Relaxed structures from a DFT study of an O vacancy near the interface of amorphous Al2O3 on ZnO(11-20)

They can include metastable forms and reference structures, such as a clean host or a free molecule. Learned potentials proposed many of the starting structures, and made any amorphous part.

A periodic cell (Al50O138Zn64, charge -1, net moment 1 μB), relaxed in HSE06:
252
Lattice="11.2082 0 0 0 10.4233 0 0 0 24.4161" pbc="T T T"
Zn 7.543 2.705 0.289
O 3.946 7.173 0.495
O 9.651 1.758 0.577
Zn 3.846 5.168 0.623
O 7.55 10.056 0.584
Zn 9.545 10.217 0.588
O 1.864 4.647 0.742
O 3.781 2.097 0.828
Zn 1.857 2.641 0.785
O 7.564 4.6 0.772
O 9.469 7.306 0.817
Zn 1.998 7.933 0.782
Zn 7.621 7.942 0.821
O 1.994 9.834 0.795
Zn 3.74 0.085 0.926
Zn 9.315 5.271 0.926
O 6.72 2.087 2.213
Zn 6.723 0.13 2.312
Zn 10.346 2.535 2.263
O 4.73 4.656 2.296
Zn 6.646 5.205 2.326
Zn 4.827 7.813 2.267
O 4.867 9.805 2.326
O 10.38 9.788 2.331
O 1.04 1.986 2.382
Zn 4.873 2.686 2.4
O 10.406 4.54 2.371
O 1.124 7.193 2.422
O 6.685 7.21 2.358
Zn 10.475 7.83 2.429
Zn 1.037 10.415 2.357
Zn 1.042 5.237 2.484
O 9.474 1.967 3.926
Zn 7.614 2.63 3.88
O 3.915 7.206 3.911
O 7.606 9.793 3.91
O 3.908 1.972 3.955
Zn 2.023 2.576 3.996
O 2.023 4.562 4.024
O 7.58 4.605 4.008
Zn 3.89 5.226 3.989
Zn 9.46 5.18 4.008
O 9.488 7.162 3.991
Zn 2.045 7.833 4.034
Zn 7.613 7.8 3.993
O 2.027 9.809 3.981
Zn 3.908 10.403 3.973
Zn 9.478 10.406 3.968
Zn 6.723 0.012 5.562
O 1.079 1.95 5.608
O 6.736 1.998 5.561
Zn 4.848 2.588 5.578
Zn 10.416 2.564 5.556
O 10.384 4.547 5.631
O 4.869 4.572 5.58
Zn 1.058 5.17 5.65
O 6.714 7.115 5.613
O 1.093 7.152 5.625
Zn 4.856 7.778 5.562
Zn 10.427 7.773 5.616
O 4.864 9.762 5.562
O 10.417 9.762 5.588
Zn 1.083 10.389 5.605
Zn 6.777 5.124 5.734
O 3.918 1.928 7.184
O 9.475 1.958 7.194
Zn 2.045 2.547 7.221
Zn 7.649 2.744 7.157
O 2.043 4.529 7.234
Zn 9.341 5.093 7.23
Zn 3.906 5.164 7.198
O 3.917 7.144 7.186
O 9.493 7.08 7.218
Zn 2.045 7.765 7.239
Zn 7.649 7.781 7.213
O 2.042 9.746 7.207
O 7.651 9.741 7.157
Zn 3.915 10.365 7.178
Zn 9.504 10.393 7.226
Zn 6.836 5.069 8.563
O 6.77 1.931 8.759
Zn 10.466 2.514 8.801
Zn 4.895 2.557 8.77
O 4.913 4.539 8.79
O 10.422 4.496 8.805
O 6.744 7.06 8.834
Zn 4.886 7.737 8.793
Zn 10.464 7.728 8.799
O 4.879 9.721 8.779
O 10.446 9.714 8.841
Zn 1.103 10.358 8.824
Zn 6.742 10.37 8.78
O 1.135 1.922 8.869
Zn 1.092 5.122 8.854
O 1.127 7.107 8.877
O 7.661 4.49 10.269
O 9.582 1.821 10.444
O 3.995 1.926 10.397
Zn 7.728 2.508 10.363
Zn 3.946 5.127 10.398
O 3.969 7.109 10.431
O 9.56 7.062 10.426
Zn 7.689 7.686 10.432
O 2.05 9.704 10.411
O 7.689 9.659 10.356
Zn 3.909 10.358 10.361
Zn 2.121 2.533 10.467
O 2.059 4.529 10.479
Zn 9.541 5.069 10.474
Zn 2.098 7.735 10.454
Zn 9.568 10.243 10.537
O 4.926 9.727 11.94
O 6.799 1.829 12.039
Zn 10.63 2.365 12.002
Zn 6.806 5.075 11.951
Zn 6.818 10.216 12.045
O 1.306 1.789 12.143
Zn 4.888 2.483 12.064
O 10.532 4.346 12.07
O 4.901 4.508 12.085
Zn 10.469 7.611 12.07
Zn 4.879 7.73 12.063
Zn 1.199 10.232 12.139
Zn 1.17 5.09 12.2
O 6.737 7.055 12.239
O 1.225 7.151 12.244
O 10.515 9.595 12.217
O 8.018 4.126 13.097
O 9.234 6.51 13.218
O 8.058 9.259 13.2
O 2.66 9.409 13.231
O 9.302 1.532 13.422
O 3.726 1.604 13.384
Al 7.761 2.449 13.421
O 2.466 4.174 13.403
O 3.755 6.777 13.416
Al 4.151 10.32 13.509
Al 9.665 4.818 13.629
Al 4.011 5.019 13.585
Al 7.856 7.553 13.576
Al 2.29 7.753 13.585
Al 2.171 2.397 13.732
Al 9.582 9.943 13.9
O 0.209 5.539 14.348
O 0.573 2.869 14.366
O 5.508 9.992 14.496
O 11.084 0.265 14.619
O 6.79 2.009 14.817
Al 10.389 1.951 14.842
O 9.932 8.348 14.84
O 4.911 4.218 14.858
O 9.51 3.709 15.066
Al 11.127 7.065 15.136
O 1.347 8.114 15.089
Al 1.283 4.347 15.291
O 7.518 7.322 15.331
Al 6.782 0.276 15.385
O 8.543 10.393 15.522
O 2.737 5.553 15.713
Al 0.973 9.852 15.709
O 2.4 0.368 15.752
O 2.505 2.994 15.797
Al 6.144 3.222 15.948
Al 3.774 4.157 16.258
O 6.854 4.857 16.256
O 4.976 7.706 16.339
Al 8.968 7.816 16.27
Al 6.309 6.53 16.428
O 10.126 1.837 16.605
O 10.29 6.663 16.634
Al 9.966 3.594 16.767
Al 3.147 1.519 16.863
O 4.644 2.692 16.936
O 0.351 4.385 16.861
Al 3.436 6.743 16.981
O 6.334 0.08 17.073
Al 9.447 0.203 17.08
O 11.075 9.742 17.211
O 7.26 2.75 17.352
O 4.532 5.372 17.479
Al 5.018 9.136 17.614
O 1.721 6.821 17.726
O 8.693 8.793 17.683
O 3.935 0.082 17.853
Al 7.41 4.569 17.913
Al 0.175 5.918 17.971
O 7.19 6.576 18.006
O 9.178 4.432 18.136
Al 7.022 1.265 18.228
O 3.854 7.913 18.395
O 2.152 1.62 18.455
O 8.675 0.745 18.617
O 2.768 4.17 18.898
Al 7.574 8.084 18.866
Al 11.09 9.045 18.859
Al 4.495 4.495 19.039
Al 1.318 3.067 19.127
O 10.682 7.322 19.123
Al 2.341 7.667 19.14
O 6.129 9.098 19.136
Al 2.829 0.149 19.19
O 6.25 4.17 19.232
O 1.621 9.26 19.297
O 10.864 2.398 19.376
O 0.371 4.759 19.388
Al 9.96 3.959 19.727
O 6.288 1.476 19.916
Al 9.679 1.275 20.084
O 10.381 9.963 20.195
O 8.637 2.788 20.298
Al 5.72 10.257 20.435
Al 6.966 3.138 20.513
O 2.178 6.656 20.484
O 8.145 7.735 20.488
Al 9.793 6.97 20.639
O 3.917 10.313 20.645
Al 2.334 4.824 20.685
O 4.194 4.744 20.785
O 1.757 3.067 20.895
O 9.47 5.241 20.887
O 6.877 4.382 21.796
O 11.028 7.635 21.76
O 6.637 9.654 21.821
O 1.384 0.173 22.015
O 10.127 1.191 21.964
Al 10.875 9.955 21.954
Al 5.29 5.083 22.104
O 5.46 6.842 22.137
Al 1.603 7.119 22.135
Al 7.097 7.789 22.105
Al 1.651 1.973 22.211
Al 3.143 10.122 22.328
O 1.833 5.302 22.37
Al 8.66 4.953 22.486
O 2.941 8.287 22.512
O 3.309 1.58 22.704
O 8.478 6.792 22.762
O 8.795 3.328 23.108
Al 10.117 2.281 23.369
Al 4.58 7.931 23.396
O 10.159 9.239 23.421
O 0.674 2.731 23.503
O 4.632 4.17 23.492
Al 10.222 7.382 23.54
O 6.13 1.576 23.622
O 10.314 5.346 23.584
O 4.519 9.815 23.558
Al 6.361 10.167 23.596
Al 4.562 2.395 23.664
Al 0.854 5.152 23.785
O 6.394 8.253 23.786
O 0.879 7.03 23.902

A periodic cell (Al100O277Zn128, charge +2), relaxed in HSE06:
505
Lattice="11.2082 10.4233 0 -11.2082 10.4233 0 0 0 24.4161" pbc="T T T"
Zn -3.671 13.115 0.207
Zn 7.51 13.151 0.222
O -7.271 7.176 0.494
O 3.95 7.168 0.504
O -1.524 1.749 0.571
Zn 3.821 5.166 0.584
O 7.552 10.046 0.582
O -3.655 10.053 0.567
Zn -1.66 10.213 0.562
Zn 9.546 10.22 0.566
O -1.547 12.177 0.57
Zn 3.833 15.593 0.582
O -3.664 4.616 0.716
O 1.86 4.635 0.738
Zn 1.99 7.925 0.743
O -3.633 15.003 0.713
O 1.86 15.058 0.731
Zn 1.85 2.629 0.766
O -1.738 7.294 0.816
Zn -3.581 7.922 0.78
Zn 7.63 7.934 0.792
O -9.214 9.822 0.827
O 2.008 9.819 0.819
O -7.435 12.519 0.824
O 3.777 12.515 0.825
Zn 1.856 13.05 0.761
O -1.742 17.709 0.819
Zn 1.989 18.35 0.751
Zn -1.904 5.258 0.894
Zn -7.47 10.506 0.893
Zn 3.751 10.505 0.899
Zn -1.881 15.672 0.891
Zn -0.875 2.547 2.241
Zn -6.391 7.826 2.235
Zn 4.825 7.829 2.236
O -4.51 12.511 2.215
O 6.713 12.53 2.206
Zn -0.864 12.955 2.239
Zn -4.586 15.637 2.187
O 4.722 4.665 2.287
Zn -4.579 5.225 2.252
O -4.534 7.228 2.339
O -6.354 9.819 2.328
O -0.826 9.794 2.328
O 4.872 9.813 2.329
O 10.361 9.791 2.34
Zn -10.195 10.422 2.345
Zn 1.035 10.419 2.342
Zn -4.496 10.555 2.263
Zn 6.721 10.583 2.278
O 4.719 15.095 2.269
O 1.028 1.989 2.376
O -0.822 4.546 2.357
Zn 1.008 5.249 2.436
O 1.126 7.2 2.423
O 6.684 7.204 2.359
Zn -0.731 7.835 2.4
O 1.035 12.412 2.377
Zn -6.35 13.108 2.375
Zn 4.871 13.128 2.371
O -0.811 14.96 2.37
Zn 1.034 15.667 2.432
O 1.11 17.619 2.425
Zn -0.738 18.261 2.401
Zn -3.593 13.034 3.841
O -1.738 2.007 3.931
O -3.639 4.641 3.933
Zn 3.791 5.249 3.907
O -7.312 7.233 3.899
O 3.924 7.219 3.914
Zn -3.585 7.815 3.942
Zn 7.635 7.882 3.933
O -3.596 9.812 3.878
O 7.601 9.839 3.903
Zn -7.338 10.421 3.934
Zn -1.724 10.417 3.943
Zn 3.91 10.444 3.941
Zn 9.473 10.459 3.95
O -7.323 12.415 3.946
O -1.734 12.406 3.934
O 3.909 12.426 3.947
Zn 7.604 13.088 3.857
O -3.613 15.019 3.925
Zn 3.876 15.676 3.934
Zn 1.996 2.585 3.974
O 1.979 4.571 3.997
Zn -1.759 5.195 3.982
O -1.716 7.182 3.986
Zn 2.043 7.863 4.008
O -9.211 9.828 3.993
O 2.036 9.832 3.984
Zn 2.028 13.007 3.965
O 2.021 14.993 3.979
Zn -1.74 15.631 3.97
O -1.731 17.603 3.998
Zn 2.03 18.282 4.011
Zn -4.762 15.799 5.173
Zn -6.396 7.806 5.549
Zn -4.546 10.352 5.479
O -4.512 12.4 5.518
O 6.714 12.431 5.527
Zn -0.769 12.984 5.537
O 1.079 1.985 5.61
Zn -0.795 2.608 5.554
O -0.799 4.59 5.598
O 4.779 4.582 5.557
Zn -4.526 5.248 5.559
Zn 1.065 5.204 5.626
O -4.508 7.244 5.601
O 1.114 7.187 5.622
O 6.696 7.206 5.593
Zn -0.764 7.794 5.584
Zn 4.8 7.874 5.558
O -6.405 9.793 5.555
O -0.769 9.787 5.567
O 4.841 9.824 5.564
O 10.402 9.804 5.584
Zn -10.14 10.431 5.606
Zn 1.105 10.42 5.596
Zn 6.711 10.459 5.55
O 1.1 12.405 5.607
Zn -6.397 13.005 5.563
Zn 4.845 13.055 5.562
O -0.789 14.981 5.59
O 4.807 15.041 5.557
Zn 1.137 15.619 5.585
O 1.077 17.595 5.626
Zn -0.774 18.27 5.573
O -1.692 1.966 7.197
Zn 2.023 2.584 7.229
O -3.581 4.593 7.158
O 2.023 4.566 7.229
Zn -1.711 5.203 7.236
Zn 3.86 5.216 7.195
O -7.315 7.177 7.183
O -1.701 7.201 7.221
O 3.922 7.183 7.184
Zn -3.565 7.84 7.219
Zn 2.033 7.805 7.247
Zn 7.643 7.81 7.217
O -9.201 9.772 7.21
O 2.041 9.784 7.21
O 7.639 9.764 7.159
O -3.565 9.883 7.163
Zn -1.616 10.313 7.241
Zn -7.333 10.393 7.179
Zn 3.903 10.44 7.181
Zn 9.501 10.418 7.236
O -7.302 12.384 7.183
Zn -3.552 12.418 7.153
O -1.654 12.357 7.203
O 3.922 12.415 7.184
Zn 2.047 13.006 7.231
Zn 7.652 13.036 7.152
O 2.01 14.994 7.233
Zn 3.893 15.618 7.201
O -1.701 17.574 7.223
Zn 2.023 18.218 7.247
Zn -1.259 15.726 7.26
Zn -0.747 2.551 8.823
O -0.772 4.534 8.838
O 4.813 4.537 8.804
Zn -4.499 5.201 8.779
Zn -0.732 7.749 8.846
Zn -6.372 7.772 8.809
Zn 4.825 7.836 8.807
O -6.383 9.757 8.777
O 4.86 9.785 8.772
Zn -10.117 10.401 8.843
Zn 6.737 10.397 8.806
O -4.475 12.339 8.816
O 6.755 12.371 8.786
Zn -6.353 12.962 8.793
Zn 4.892 13.015 8.795
O 4.837 14.998 8.817
O 1.137 1.956 8.873
Zn 1.093 5.147 8.877
O 1.143 7.134 8.879
O -4.481 7.193 8.855
O 6.728 7.164 8.861
O -0.737 9.737 8.879
O 10.433 9.761 8.854
Zn -4.517 10.298 8.875
Zn 1.129 10.384 8.854
O 1.161 12.371 8.88
Zn -0.717 12.922 8.852
O -0.738 14.918 8.878
Zn 1.174 15.564 8.924
O 1.107 17.546 8.878
Zn -0.74 18.234 8.862
Zn -4.71 15.729 9.134
O -3.557 4.517 10.339
O -3.531 14.903 10.326
O -7.265 7.126 10.434
O -1.651 7.08 10.437
O 3.973 7.109 10.421
O -9.183 9.718 10.409
O -3.513 9.689 10.404
O 2.064 9.714 10.419
O 7.686 9.713 10.374
Zn -7.333 10.377 10.397
Zn 3.909 10.399 10.393
O -7.23 12.368 10.417
O 4.001 12.378 10.413
Zn -3.475 12.906 10.418
Zn 7.72 12.957 10.395
O -1.662 17.501 10.424
O -1.625 1.858 10.452
Zn 2.097 2.536 10.512
O 2.015 4.531 10.497
Zn -1.676 5.084 10.517
Zn 3.853 5.135 10.486
Zn -3.517 7.715 10.502
Zn 2.091 7.752 10.489
Zn 7.706 7.773 10.519
O -1.619 12.256 10.46
Zn 2.128 12.957 10.525
O 2.06 14.952 10.525
Zn -1.657 15.52 10.546
Zn 3.931 15.568 10.47
Zn 2.078 18.18 10.484
Zn -1.633 10.25 10.592
Zn 9.563 10.294 10.578
O -6.293 9.728 11.925
O 4.927 9.725 11.928
Zn -0.577 2.373 12.041
Zn -4.408 5.084 12.036
O -0.688 4.348 12.09
Zn -0.744 7.604 12.108
Zn -6.341 7.737 12.082
Zn 4.872 7.743 12.082
Zn -4.409 10.214 12.129
Zn 6.806 10.242 12.104
O -4.412 12.255 12.06
O 6.798 12.265 12.056
Zn -0.561 12.781 12.053
Zn -6.322 12.911 12.101
Zn 4.892 12.926 12.104
O -0.671 14.762 12.085
O -6.302 14.943 12.088
O 4.896 14.946 12.114
Zn -4.4 15.503 12.089
Zn -0.749 18.037 12.107
O 1.304 1.782 12.162
O -4.48 7.071 12.249
O 1.227 7.149 12.244
O 6.737 7.061 12.235
O -0.674 9.586 12.223
Zn -10.017 10.239 12.174
Zn 1.21 10.231 12.176
O 1.317 12.2 12.166
O 1.213 17.575 12.243
O -0.691 20.016 12.208
Zn 1.144 5.086 12.258
Zn 1.166 15.511 12.258
O -3.192 4.123 13.139
O -3.168 14.526 13.118
O -1.988 6.495 13.207
O -3.117 9.24 13.19
O 8.083 9.24 13.168
O -8.541 9.398 13.212
O 2.679 9.391 13.219
O -1.998 16.903 13.18
O 2.478 4.154 13.375
O 3.755 6.771 13.401
O -1.895 11.944 13.424
O -7.476 12.017 13.387
O 3.737 12.018 13.388
O 9.304 11.95 13.425
Al 7.764 12.87 13.449
O 2.467 14.583 13.412
O 3.743 17.2 13.412
Al -7.058 10.313 13.518
Al 4.157 10.314 13.52
Al -3.434 12.854 13.451
Al 3.997 5.019 13.612
Al -3.348 7.548 13.597
Al 7.869 7.551 13.594
Al 2.292 7.745 13.596
Al 3.995 15.447 13.628
Al 2.283 18.175 13.591
Al -1.549 4.814 13.661
Al -1.529 15.234 13.661
Al 2.186 2.388 13.787
Al 2.192 12.804 13.805
Al -1.613 9.923 13.926
Al 9.583 9.931 13.915
O 0.568 2.87 14.366
O 0.217 5.543 14.358
O -5.646 9.983 14.433
O 5.558 9.978 14.445
O 0.565 13.292 14.365
O 0.205 15.968 14.353
O -0.116 0.251 14.61
O -0.108 10.676 14.617
O -1.272 8.32 14.85
O -4.416 12.42 14.829
O 6.788 12.423 14.831
O -1.289 18.733 14.825
Al -0.817 1.941 14.853
Al -0.814 12.358 14.859
O -6.283 14.631 14.85
O 4.918 14.632 14.868
O -1.689 3.698 15.088
O 1.364 8.116 15.098
O -1.694 14.118 15.084
O 1.353 18.544 15.092
Al -0.057 7.063 15.174
Al -0.063 17.49 15.171
Al 1.274 4.337 15.311
O -3.692 7.312 15.338
O 7.512 7.304 15.329
Al 1.282 14.765 15.299
Al -4.413 10.688 15.39
Al 6.789 10.694 15.393
O -2.651 10.388 15.516
O 8.549 10.376 15.51
O 2.747 5.54 15.688
Al -10.221 9.86 15.714
Al 0.993 9.855 15.718
O -8.787 10.801 15.701
O 2.423 10.804 15.703
O 2.746 15.966 15.697
O 2.519 2.983 15.76
O 2.516 13.403 15.769
Al -5.052 13.634 15.962
Al 6.152 13.64 15.964
Al 3.784 4.146 16.253
O -4.345 4.851 16.262
O -6.233 7.703 16.328
O 4.973 7.702 16.326
Al -2.24 7.779 16.287
Al 3.778 14.569 16.268
O -4.344 15.27 16.256
Al -2.248 18.206 16.28
Al -4.906 6.518 16.437
Al 6.297 6.513 16.434
O -1.078 1.811 16.609
O -0.911 6.638 16.648
O -1.07 12.24 16.615
O -0.915 17.071 16.646
Al -1.238 3.566 16.792
Al -1.233 13.995 16.787
O 0.362 4.356 16.884
Al -8.046 11.926 16.853
Al 3.163 11.924 16.861
O -6.562 13.104 16.929
O 4.645 13.106 16.943
O 0.361 14.794 16.869
Al 3.441 6.737 16.975
Al 3.443 17.162 16.979
O -4.876 10.493 17.066
O 6.332 10.495 17.071
Al -1.755 10.603 17.088
Al 9.445 10.6 17.084
O -0.113 9.733 17.208
O -0.12 20.154 17.203
O -3.938 13.164 17.359
O 7.271 13.166 17.36
O 4.546 5.367 17.461
O 4.543 15.793 17.471
Al -6.187 9.12 17.617
Al 5.021 9.117 17.618
O 1.728 6.807 17.717
O -2.499 8.791 17.68
O 8.702 8.791 17.675
O 1.727 17.238 17.715
O -7.279 10.486 17.832
O 3.927 10.479 17.835
Al -3.784 4.569 17.919
Al -3.783 14.989 17.914
Al 0.183 5.904 17.988
O -4.001 6.581 18
Al 0.185 16.33 17.982
O -4.001 17.002 17.994
O -2.017 4.429 18.148
O -2.017 14.851 18.143
Al -4.181 11.676 18.227
Al 7.025 11.679 18.229
O -7.343 7.899 18.397
O 3.866 7.891 18.396
O -9.057 12.031 18.424
O 2.154 12.025 18.435
O -2.532 11.154 18.619
O 8.675 11.155 18.618
O 2.774 4.16 18.867
Al -3.624 8.088 18.867
Al 7.582 8.084 18.866
Al -0.107 9.035 18.859
O 2.773 14.578 18.869
Al -0.108 19.463 18.857
Al 4.5 4.489 19.027
Al 4.499 14.908 19.03
Al 1.322 3.055 19.102
O -0.516 7.312 19.122
Al 2.349 7.655 19.135
O -5.072 9.098 19.132
O 6.135 9.093 19.134
Al 1.325 13.473 19.112
O -0.516 17.739 19.119
Al 2.348 18.085 19.133
Al -8.378 10.568 19.177
Al 2.831 10.56 19.183
O -4.952 14.596 19.226
O 6.256 14.593 19.231
O 1.63 9.248 19.296
O -9.58 9.255 19.294
O -0.343 2.393 19.359
O 0.387 4.754 19.41
O -0.341 12.813 19.366
O 0.386 15.175 19.401
Al -1.241 3.952 19.738
Al -1.24 14.372 19.734
O -4.92 11.895 19.91
O 6.289 11.893 19.915
Al -1.524 11.688 20.078
Al 9.684 11.691 20.074
O -0.821 9.952 20.192
O 10.386 9.957 20.194
O -2.564 2.779 20.306
O -2.564 13.202 20.301
Al -5.488 10.256 20.428
Al 5.724 10.251 20.431
O 2.18 6.648 20.48
O -3.058 7.73 20.49
O 8.15 7.726 20.489
Al -4.239 13.553 20.499
Al 6.97 13.552 20.504
O 2.175 17.074 20.475
Al -1.411 6.962 20.631
O -7.292 10.313 20.636
O 3.92 10.302 20.64
Al -1.409 17.385 20.627
Al 2.322 4.813 20.658
Al 2.323 15.239 20.66
O 4.188 4.733 20.771
O 4.186 15.16 20.771
O 1.768 3.047 20.869
O -1.743 5.236 20.89
O 1.767 13.474 20.878
O -1.74 15.659 20.885
O -4.336 4.37 21.795
O -0.18 7.621 21.761
O -4.575 9.649 21.817
O 6.637 9.644 21.822
O -4.335 14.792 21.794
O -0.183 18.044 21.761
Al -0.328 9.938 21.948
O -1.065 1.19 21.965
O -9.827 10.592 22.025
O 1.386 10.583 22.017
O -1.068 11.602 21.963
Al -0.333 20.371 21.952
Al 5.284 5.076 22.085
O -5.754 6.835 22.133
O 5.458 6.834 22.135
Al 1.603 7.097 22.129
Al -4.114 7.78 22.093
Al 7.098 7.777 22.096
Al 5.282 15.5 22.086
Al 1.601 17.529 22.123
Al 1.645 1.971 22.194
Al 1.65 12.385 22.194
Al -8.07 10.117 22.31
Al 3.142 10.109 22.315
O 1.839 5.28 22.356
O 1.838 15.713 22.355
Al -2.57 4.945 22.476
O -8.276 8.281 22.515
O 2.935 8.272 22.525
Al -2.566 15.364 22.467
O -7.909 12 22.708
O 3.303 11.99 22.708
O -2.744 6.785 22.775
O -2.741 17.202 22.775
O -2.422 3.317 23.109
O -2.41 13.737 23.093
Al -1.088 2.283 23.358
Al -6.635 7.924 23.38
Al 4.578 7.92 23.386
O -1.035 9.224 23.425
Al -1.082 12.698 23.354
O -1.045 19.649 23.425
O 0.678 2.773 23.488
Al -0.982 7.362 23.528
O 0.681 13.162 23.494
O -6.573 14.592 23.491
O 4.629 14.587 23.484
Al -0.987 17.788 23.526
O -0.902 5.329 23.575
O -6.697 9.813 23.553
O 4.518 9.806 23.556
Al -4.853 10.157 23.579
Al 6.359 10.156 23.585
O -5.088 11.993 23.627
O 6.122 11.99 23.63
O -0.895 15.751 23.576
Al -6.656 12.817 23.651
Al 4.553 12.813 23.651
Al 0.845 5.095 23.753
O 6.387 8.244 23.789
O -4.828 8.251 23.782
Al 0.853 15.543 23.757
O 0.877 6.993 23.9
O 0.875 17.428 23.9
